Simulation summary

formula  space group  case  theory  remark  result
TaPtSi  Pnma  -  LDA  -  E_form -0.8 eV/atom
Ti4MnSe8  R-3m  P substituting for Se (3-fold site), 1 in 16  HSE06  -  total spin moment per cell 10.68 μB; maximum local spin moment 4.419 μB
tetragonal GeTe2(110) slab  I-42d  12.4 Å thick film  SCAN  -  IP 5.1 eV
rhombohedral Ca3ZnO  R-3m  substitutional Al impurity at the Zn site, 1 out of 7  r²SCAN  -  substitution energy -0.4 eV
tetragonal Sc2RuCo  P4/mmm  -  r²SCAN+rVV10  -  density of electronic states g(E) within roughly 0.4 eV on either side of the Fermi level 0.558 states/eV per atom
HfGe3O8  P2/m  neutral Hf vacancy, 48-atom cell  GGA-PBEsol  doubtful: the moment doesn't fit the electron count, so bands are partly filled on this k-mesh  calculated largest energy gap near the Fermi level 1.886 eV; calculated energy of the lowest unoccupied state relative to the highest occupied state 0.000 eV
monoclinic Rh3Cu7(110) slab  C2/m  14.1 Å thick film  WC  doubtful: it includes the strain energy of another functional's geometry  γ_surf 2.4 J m⁻²
La6SbTe3S2  C2/m  (010) surface, 19.6 Å film  BEEF-vdW  -  density of electronic states g(E) within roughly 0.2 eV on either side of the Fermi level 0.786 states/eV per atom